Calculations on the (10-13) surface of Pd3Pb2Sb (P63/mmc) with DFT (PBEsol) yield a work function of 4.21 eV.

With r2SCAN+rVV10, we obtain for a (001)-oriented surface of ZnB₂Se₄ (#50) a surface energy of 0.11 J/m².